compound, case, method, remark, ΔrH(298 K) [kJ/mol]
gas-phase oxidative addition Ir(hfac)(CO)2 + NH3 -> IrH(hfac)(NH2)(CO)2 (hfac = hexafluoroacetylacetonate), hfac: hexafluoroacetylacetonate, PBE0-D3(BJ)//ωB97X-D3(BJ), the same calculation in ωB97M-V missed its lab check on transition metals' reaction enthalpies, 49.0
the gas-phase ligand exchange Hf(N(CH3)2)3Cp + SiH2Cl2 → Hf(N(CH3)2)2CpCl + SiH2ClN(CH3)2, -, r2SCAN-D4//ωB97X-D3(BJ), not checked against measurements, -93.8